## the reaction Rh(PF3)3* → Rh(PF3)2* + PF3* on Si-terminated MnP-type RhSi(011) (axes b < a < c)
harmonic transition-state theory on rev-vdW-DF2 results
remark: this method missed its lab check on barriers
log10 of the forward rate coefficient in s⁻¹ at 200 °C: 5.0
log10 of the forward rate coefficient in s⁻¹ at 300 °C: 6.3
log10 of the forward rate coefficient in s⁻¹ at 400 °C: 7.2
base-10 logarithm of the per-site reverse rate constant in s⁻¹ at 300 °C and unit coverages: 2.9

## AlClI$_{3}$* ⟶ AlI$_{3}$* + Cl* at the Al-terminated (110) facet of γ-phase TiAl
harmonic transition-state theory on optB88-vdW//rev-vdW-DF2 results
remark: the same calculation in rev-vdW-DF2 missed its lab check on barriers; a bond is so stretched that an adsorbate may be little more than its pieces; the saddle has no imaginary mode on a rigid slab; a reactant or product has no intact minimum; further bonds break past the saddle
log10 of the forward rate coefficient in s⁻¹ at 200 °C: 11.9
log10 of the forward rate coefficient in s⁻¹ at 300 °C: 12.0
log10 of the forward rate coefficient in s⁻¹ at 400 °C: 12.0

## scission of surface-bound Ni(CH$_{2}$CHCH$_{2}$)$_{2}$ into surface-bound Ni(CH$_{2}$CHCH$_{2}$) and CH$_{2}$CHCH$_{2}$ on the Al/Ni termination of NiAl(110)
harmonic transition-state theory on RPBE//rev-vdW-DF2 results
remark: the reactant is unbound in this method, so this means little
log10 of the forward rate coefficient in s⁻¹ at 200 °C: 13.0
log10 of the forward rate coefficient in s⁻¹ at 300 °C: 13.1
log10 of the forward rate coefficient in s⁻¹ at 400 °C: 13.1

## surface reaction C$_{2}$H$_{2}$(ads) + O(ads) → CHC(ads) + OH(ads) on Ru(10-11)
harmonic transition-state theory on rev-vdW-DF2 results
remark: this method missed its lab check on barriers
log10 of the forward rate constant in s⁻¹ at 200 °C, per site at unit coverages: 0.3
log10 of the forward rate constant in s⁻¹ at 300 °C, per site at unit coverages: 2.5
log10 of the forward rate constant in s⁻¹ at 400 °C, per site at unit coverages: 4.1
base-10 logarithm of the per-site reverse rate constant in s⁻¹ at 300 °C and unit coverages: 4.9

## decomposition of adsorbed SiF$_{3}$N(CH$_{3}$)$_{2}$ to adsorbed SiF$_{2}$N(CH$_{3}$)$_{2}$ and adsorbed F on the silicon-terminated (10-11) face of hexagonal MoSi$_{2}$
harmonic transition-state theory on RPBE//rev-vdW-DF2 results
remark: the reactant is unbound in this method, so this means little
log10 of the forward rate coefficient in s⁻¹ at 200 °C: -4.9
log10 of the forward rate coefficient in s⁻¹ at 300 °C: -2.2
log10 of the forward rate coefficient in s⁻¹ at 400 °C: -0.3

## H-elimination step cyclo[C(CHCH)CCHCHCHCH]* → cyclo[C(CHCH)CCCHCHCH]* + H* on an Mo(321) slab
harmonic transition-state theory on optB88-vdW//rev-vdW-DF2 results
remark: the same calculation in rev-vdW-DF2 missed its lab check on barriers
log10 of the forward rate coefficient in s⁻¹ at 200 °C: 12.1
log10 of the forward rate coefficient in s⁻¹ at 300 °C: 12.3
log10 of the forward rate coefficient in s⁻¹ at 400 °C: 12.5
base-10 logarithm of the per-site reverse rate constant in s⁻¹ at 300 °C and unit coverages: 2.9

## CHOH* dissociation into COH* and H* on the Si-terminated C49-TiSi$_{2}$(021) surface (a < c < b)
harmonic transition-state theory on rev-vdW-DF2 results
remark: this method missed its lab check on barriers
log10 of the forward rate coefficient in s⁻¹ at 200 °C: 6.1
log10 of the forward rate coefficient in s⁻¹ at 300 °C: 7.4
log10 of the forward rate coefficient in s⁻¹ at 400 °C: 8.3
base-10 logarithm of the per-site reverse rate constant in s⁻¹ at 300 °C and unit coverages: 5.4

## the reaction NH3* → NH2* + H* on Pt(111)
harmonic transition-state theory on r2SCAN+rVV10//rev-vdW-DF2 results
remark: the same calculation in rev-vdW-DF2 missed its lab check on barriers
log10 of the forward rate coefficient in s⁻¹ at 200 °C: -0.7
log10 of the forward rate coefficient in s⁻¹ at 300 °C: 1.6
log10 of the forward rate coefficient in s⁻¹ at 400 °C: 3.3
base-10 logarithm of the per-site reverse rate constant in s⁻¹ at 300 °C and unit coverages: 5.4
log10 of the reaction probability per gas-surface collision at 300 °C: -2.6